Simulation summary

compound	space group	system	theory	remark	result
GaInAs₂	P3m1	-	DFT (r2SCAN)	-	calculated energy of the lowest unoccupied state relative to the highest occupied state 0.176 eV
GeSb₂Se₂Te₂	R3m	neutral point defect V_{Te} (3-fold site), simulation box of 28 atoms	vdW-DF2	-	calculated energy of the lowest unoccupied state relative to the highest occupied state 0.000 eV
Ge₃Si₄	Cm	neutral point defect V_{Si} (site 5 of 8), simulation box of 42 atoms	RPBE	-	calculated energy of the lowest unoccupied state relative to the highest occupied state 0.000 eV
Ga4AsN3	P-43m	Sn substituting for Ga, 1 in 16	mBJ	-	calculated energy of the lowest unoccupied state relative to the highest occupied state 0.000 eV
rhombohedral graphite (carbon)	R3̄m	-	HSE06@PBE	doubtful: the k-points may have missed a band edge, or a crossing of bands	calculated energy of the lowest unoccupied state relative to the highest occupied state 0.101 eV
SnSi₂	P3m1	point defect Al_{Si} (site 6 of 8), substitution level 1/32	PBE+rVV10L	-	calculated energy of the lowest unoccupied state relative to the highest occupied state 0.000 eV
GeSiC₂	P6₃mc	neutral point defect V_{C} (next to 3 Ge and 1 Si), simulation box of 32 atoms	DFT (PBEsol)	-	calculated energy of the lowest unoccupied state relative to the highest occupied state 0.000 eV
AlSc₅N₆	P2/m	point defect C_{N} (site 2 of 4), substitution level 1/12	DFT (LDA)	-	calculated energy of the lowest unoccupied state relative to the highest occupied state 0.000 eV
Mg₃AsSb	Pmm2	point defect Ge_{Sb}, Ge doping level: 12.5%	DFT (PBEsol)	-	calculated energy of the lowest unoccupied state relative to the highest occupied state 0.000 eV
Mo₄SeTe₇	P3m1	point defect As_{Te} (site 3 of 7), substitution level 1/21	DFT (r2SCAN)	-	calculated energy of the lowest unoccupied state relative to the highest occupied state 0.000 eV
WMoSe3Te	P3m1	neutral W vacancy, 24-atom cell	rev-vdW-DF2	-	calculated energy of the lowest unoccupied state relative to the highest occupied state 0.000 eV
In₃PAsSb	Imm2	-	DFT (r2SCAN)	-	calculated energy of the lowest unoccupied state relative to the highest occupied state 0.094 eV
AlGa₅As₆	P3m1	point defect Pb_{Ga} (site 5 of 5), substitution level 1/15	r²SCAN+rVV10	-	calculated energy of the lowest unoccupied state relative to the highest occupied state 0.000 eV
Bi₅SbSeTe₅	P3m1	-	HSE03	-	calculated energy of the lowest unoccupied state relative to the highest occupied state 0.124 eV
Pd3Pb2S2	R-3m	neutral Pb vacancy (8-fold site), 28-atom cell	mBJ	-	calculated energy of the lowest unoccupied state relative to the highest occupied state 0.000 eV
Cd₃S₂Se	C2	point defect Bi_{Se}, substitution level 1/4	r²SCAN+D4	doubtful: the moment doesn't fit the electron count, so bands are partly filled on this k-mesh	calculated energy of the lowest unoccupied state relative to the highest occupied state 0.000 eV
SbTe	P3̄m1	-	DFT (PBEsol)	-	calculated energy of the lowest unoccupied state relative to the highest occupied state 0.000 eV
SnKAs	P6₃mc	point defect Ga_{Sn}, substitution level 1/8	HSEsol	-	calculated energy of the lowest unoccupied state relative to the highest occupied state 0.131 eV; net magnetic moment of the simulation cell (spin only) 1 μB; highest spin magnetic moment among all atomic sites 0.157 μB
Ga₅InAs₂Sb₄	P1	-	DFT (PBEsol)	-	calculated energy of the lowest unoccupied state relative to the highest occupied state 0.000 eV
GaAlNP	P3m1	-	revPBE	-	calculated energy of the lowest unoccupied state relative to the highest occupied state 0.000 eV
AlGaPSb	Pmm2	-	DFT (LDA)	-	calculated energy of the lowest unoccupied state relative to the highest occupied state 0.193 eV
H₂MnO₂	C2/m	point defect Co_{Mn}, substitution level 1/6	hybrid DFT (HSE06)	-	calculated energy of the lowest unoccupied state relative to the highest occupied state 3.051 eV; net magnetic moment of the simulation cell (spin only) 2 μB; highest spin magnetic moment among all atomic sites 4.601 μB
2H-MoSe2	P63/mmc	neutral Se-on-Mo antisite, 24-atom cell	hybrid DFT (HSE06)	-	calculated energy of the lowest unoccupied state relative to the highest occupied state 0.000 eV
Ru₄GeSi₃	R3	point defect Mn_{Ru} (next to 1 Ge, 6 Ru and 6 Si), substitution level 1/16	DFT (PBEsol)	-	calculated energy of the lowest unoccupied state relative to the highest occupied state 0.000 eV
Ga₄TeSe₂S	P3m1	point defect Br_{S}, substitution level 1/4	PBEsol+D3(BJ)	-	calculated energy of the lowest unoccupied state relative to the highest occupied state 0.000 eV
SnGeSi₆	P4̄2m	neutral point defect V_{Ge}, simulation box of 32 atoms	DFT (PBEsol)	-	calculated energy of the lowest unoccupied state relative to the highest occupied state 0.000 eV
LuScSi2O7	C2	neutral Lu interstitial, 33-atom cell	DFT (PBEsol)	-	calculated energy of the lowest unoccupied state relative to the highest occupied state 0.061 eV
Ge₇Si	P3m1	neutral point defect V_{Ge} (site 4 of 7), simulation box of 32 atoms	DFT (LDA)	-	calculated energy of the lowest unoccupied state relative to the highest occupied state 0.000 eV
AlIn₂P₂As	P3m1	neutral point defect V_{In} (next to 1 As and 3 P), simulation box of 24 atoms	r²SCAN0	-	calculated energy of the lowest unoccupied state relative to the highest occupied state 0.000 eV
YSc2InN4	I4/mmm	neutral N vacancy (next to 1 In, 4 Sc and 1 Y), 32-atom cell	DFT (PBEsol)	-	calculated energy of the lowest unoccupied state relative to the highest occupied state 0.000 eV
α-tin selenide	-	neutral point defect V_{Sn}, simulation box of 32 atoms	DFT (LDA)	-	calculated energy of the lowest unoccupied state relative to the highest occupied state 0.000 eV
MoPO₅	P4/n	neutral point defect V_{Mo}, simulation box of 28 atoms	DFT (PBEsol)	-	calculated energy of the lowest unoccupied state relative to the highest occupied state 0.297 eV